Computed values

Calculations on substitutional Cr on the Zn site (CrZn) in Zn3BeTe4 (P-43m) with r2SCAN+rVV10 with HSE06 band edges yield a trap level E_t − E_v (+1/0) of 0.19 eV, a trap depth E_c − E_t (+1/0) of 2.59 eV, a trap level E_t − E_v (0/-1) of 1.35 eV and a trap depth E_c − E_t (0/-1) of 1.43 eV.
With r2SCAN+rVV10, we obtain for the (010) surface of Ge2Sb2Te5 (Cm) (ending in Ge2Sb2Te5 over Ge2Sb2Te5) a direction-averaged surface stress (tensile positive) of -0.2 N/m.
Calculations on the (010) surface of C16H12MnN2O4 (P-1) (ending in half a plane of H over half a plane of H and C) with r2SCAN+rVV10 yield a cleavage energy E_cl of 16.3 meV Å⁻² and a direction-averaged surface stress (tensile positive) of 0.2 N/m.
With r²SCAN, we obtain for Be on Ga's site next to Sc on Ga's site in wurtzite GaN (P63mc) an E_rel (lowest found at r = 4.5 Å, q = -1, zero at the nearest pair) of 0.05 eV.
With HSE, we obtain for the Al-F pair (AlSi–FO) in zircon (ZrSiO4) a trap level E_t − E_v (+1/0) of 0.20 eV, a trap depth E_c − E_t (+1/0) of 6.26 eV, a trap level E_t − E_v (0/-1) of 6.11 eV and a trap depth E_c − E_t (0/-1) of 0.34 eV.
Calculations on substitutional F on the S site (FS) in Y2S3 (yttrium sesquisulfide) (Pnma) (growth environment most conducive to this defect, lattice site 4c (0.27, 0.25, 0.19)) with r2SCAN with HSE06 band edges yield an energy of formation for net charge +1 with the electron chemical potential at the VBM of -1.15 eV and an energy of formation for net charge 0 with the electron chemical potential at the VBM of 0.28 eV.
With r²SCAN, we obtain for a neutral Al vacancy (VAl) in GaAlP2 (R3m) (aluminum-rich environment) a defect formation enthalpy ΔH_f of 5.4 eV.
Calculations on the (102) surface plane of SrCu4SbP2 (P4/mmm) (Cu termination above P) with r²SCAN yield a surface formation energy of 0.6 J/m².
With r²SCAN, we obtain for the (11-22) surface plane of BaPtTaO6 (P312) (O termination above 2 O) an outward displacement of the outermost O atoms relative to the slab centre of -0.34 Å.
Calculations on the B-Ge pair (BC–GeC) in C (carbon) (Fd-3m) with HSE (remark: shallow levels aren't counted) yield a highest stable charge state q_max of 1 e and a lowest stable charge state of -1 e.
Calculations on the (001) surface plane of anti-Ruddlesden–Popper Ca4As2O (Ca termination above As) with r²SCAN yield a surface formation energy of 0.6 J/m².
Calculations on interstitial H in SrTiO3 (P4mm) with r2SCAN with HSE06 band edges (remark: By its imaginary polar vibration the perfect crystal would distort at 0 K, and these numbers are for the undistorted form) yield a trap level E_t − E_v (+1/0) of 3.36 eV and a trap depth E_c − E_t (+1/0) of 0.00 eV.
Calculations on As vacancy in AgAsTeO6 (P-31c) with HSE (remark: further charges may be stable) yield a trap level E_t − E_v (0/-1) of 1.01 eV, a trap depth E_c − E_t (0/-1) of 1.09 eV, a trap level E_t − E_v (-1/-2) of 1.51 eV and a trap depth E_c − E_t (-1/-2) of 0.60 eV.
With r2SCAN with HSE06 band edges, we obtain for substitutional Cl on the O site (ClO) in GeAs2O4 (P2_1/c) (Wyckoff 4e, fractional coordinates (0.46, 0.11, 0.75), defect formation energy minimized over allowed chemical potentials) (remark: further charges may be stable) a ΔH_f (E_F = E_VBM + E_g/2) of 1.49 eV.
With HSE, we obtain for a native Sr interstitial (Sr_i) in SrAs2O6 (P-31m) (remark: further charges may be stable) a trap level E_t − E_v (+2/0) of 3.90 eV and a trap depth E_c − E_t (+2/0) of 1.69 eV.
With r2SCAN+rVV10 with HSE06 band edges, we obtain for the Al interstitial (Al_i) in 2H-tungsten(IV) selenide (at the chemical potential limit most favorable to the defect) (remark: further charges may be stable) a ΔH_f (E_F = E_VBM + E_g/2) of 3.50 eV.
With r2SCAN+rVV10 with HSE06 band edges, we obtain for substitutional Tb on the Bi site (TbBi) in BiInSe3 (R3m) (at the chemical potential limit most favorable to the defect) an energy of formation for net charge +2 with the electron chemical potential at the VBM of 1.11 eV, an energy of formation for net charge 0 with the electron chemical potential at the VBM of 0.37 eV, an energy of formation for net charge -1 with the electron chemical potential at the VBM of 1.87 eV and an energy of formation for net charge -2 with the electron chemical potential at the VBM of 3.39 eV.
Calculations on the Mg-F pair (Mg_Zr–F_i) in monoclinic zirconium oxide (P2_1/c) with HSE (remark: Mg_Zr–F_i can rearrange into a lower defect) yield a metastable trap level E_t − E_v (-2/-3) of 1.95 eV and a metastable trap depth E_c − E_t (-2/-3) of 3.26 eV.
Calculations on substitutional Te on the I site (TeI) in ScI3 (scandium(III) iodide) (R-3) with r2SCAN+rVV10 with HSE06 band edges yield a trap level E_t − E_v (+1/0) of 0.61 eV, a trap depth E_c − E_t (+1/0) of 2.43 eV, a trap level E_t − E_v (0/-1) of 1.38 eV and a trap depth E_c − E_t (0/-1) of 1.66 eV.
Calculations on the (11-20) surface of CaY2ZrO6 (R3) (ending in O over O and O, from the bulk band edges) with HSE yield an electron affinity (EA) of 1.1 eV.
With r2SCAN+rVV10 with HSE06 band edges, we obtain for substitutional P on the As site (PAs) in BaGa2As2 (P2_1/c) (Wyckoff 4e, fractional coordinates (0.29, 0.11, 0.97), defect formation energy minimized over allowed chemical potentials) an energy of formation for net charge +2 with the electron chemical potential at the VBM of 1.01 eV, an energy of formation for net charge 0 with the electron chemical potential at the VBM of 0.04 eV, an energy of formation for net charge -1 with the electron chemical potential at the VBM of 1.99 eV and an energy of formation for net charge -2 with the electron chemical potential at the VBM of 3.72 eV.
With r2SCAN+rVV10, we obtain for NaPuBr4 (C2/m) an electron affinity E_EA of the free-standing monolayer of 5.05 eV, a vertical distance between the top and bottom atoms of a layer of 3.22 Å, a repeat distance per layer in the bulk of 6.19 Å and a minimum interatomic separation between neighbouring layers of 3.87 Å.
With r2SCAN+rVV10, we obtain for zinc blende cadmium(II) telluride a closest Cd–Te contact distance of 2.82 Å.
Calculations on the (112) surface of BaTe2 (I4/mcm) (ending in Te over Ba2Te2, from the bulk band edges) with HSE yield an electron affinity (EA) of 3.0 eV.
Calculations on ZnFeIrO6 (P-31c) with r²SCAN yield a magnetic moment per atom of 0.0 μB/atom.
Calculations on the Hf-vacancy pair (HfAl–VO) in α-aluminium oxide with PBE0 yield a trap level E_t − E_v (+3/+2) of 2.95 eV, a trap level E_t − E_v (+2/+1) of 3.70 eV, a trap level E_t − E_v (+1/0) of 5.84 eV, a trap level E_t − E_v (0/-1) of 6.95 eV, a trap level E_t − E_v (-1/-2) of 7.67 eV and a trap level E_t − E_v (-2/-3) of 8.12 eV.
Calculations on substitutional S on the Cl site (SCl) in RbZn(HSeO3)2Cl (P2/c) (at the chemical potential limit most favorable to the defect) with r2SCAN with HSE06 band edges yield an energy of formation for net charge +1 with the electron chemical potential at the VBM of 4.03 eV, an energy of formation for net charge 0 with the electron chemical potential at the VBM of 4.66 eV and an energy of formation for net charge -1 with the electron chemical potential at the VBM of 7.48 eV.
With r²SCAN, we obtain for migration of the Au interstitial in hexagonal boron nitride (P6_3/mmc) (q=+1) a migration barrier within the (0 0 1) plane of 0.24 eV.
With r2SCAN with HSE06 band edges, we obtain for substitutional F on the Se site (FSe) in beta-gallium sesquiselenide (Wyckoff site 4a, (x, y, z) = (0.13, 0.41, 0.36), atomic chemical potentials minimizing the defect formation energy) an energy of formation for net charge +1 with the electron chemical potential at the VBM of -0.12 eV and an energy of formation for net charge -1 with the electron chemical potential at the VBM of 2.73 eV.
With HSE, we obtain for a Sc vacancy (VSc) in ScGa3N4 (Cm) (remark: further charges may be stable) a trap level E_t − E_v (+3/+2) of 1.11 eV, a trap depth E_c − E_t (+3/+2) of 2.28 eV, a trap level E_t − E_v (+2/+1) of 1.61 eV, a trap depth E_c − E_t (+2/+1) of 1.78 eV, a trap level E_t − E_v (+1/-1) of 1.67 eV and a trap depth E_c − E_t (+1/-1) of 1.72 eV.
Calculations on Sc on Hf's site next to Y on Hf's site in monoclinic HfO2 (P21/c) with r²SCAN yield an E_rel (lowest found at r = 4.54 Å, q = -2, zero at the nearest pair) of -0.04 eV.
With r²SCAN, we obtain for the (101) surface plane of Zn2GeSiP4 (I-4) (Zn termination above P and Ge and, on the other side, P termination above Zn) a mean surface excess energy per unit area of 1.14 J/m² and a directionally averaged mean tensile surface stress f of 1.0 N/m.